Calculated properties

compound; symmetry; case; theory; remark; result
trigonal Ti₄Be₂C₅; P3̄m1; -; DFT (r2SCAN); -; "density 4.41 g/cm³; energy above competing phases 4 meV/atom; cohesive energy 6.64 eV/atom; states at Fermi level 0.11 per eV per atom"
Cd2Zn3InGa4As5S5; Pmm2; -; hybrid DFT (HSE06); -; "complexity factor of the holes in HSE06 3.3; hole mass in HSE06, in the lightest direction 0.10 mₑ; least vertical distance from the holes' band to the next, near its edge, in HSE06 0.21 eV; assured complexity factor of the holes in HSE06 3.3; assured density-of-states mass of the holes in HSE06 0.54 mₑ"
tetragonal Zr₃W₄N₁₂; P4/nbm; -; DFT (r2SCAN); -; net moment 0.0 μB/atom
(210)-oriented cubic LiBiS₂ surface; Fd3̄m; -; DFT (r2SCAN); -; surface energy 0.4 J/m2
(061)-oriented orthorhombic SrAuAl₄ surface; Cmcm; -; DFT (r2SCAN); perhaps lowered by a distortion; surface energy 0.9 J/m2
NiF3; C2/c; -; r2SCAN+U; -; "density 4.50 g/cm³; energy above competing phases 18 meV/atom; states at Fermi level 0.03 per eV per atom"
4H-GaN; P63mc; (20-21) surface; DFT (r2SCAN); may be polar; surface energy 2.5 J/m2
trigonal Na₂LiCa₃Mg₃Sb₂AsTe₃; P31m; -; DFT (r2SCAN); -; "shear modulus 24 GPa; Young's modulus 59 GPa"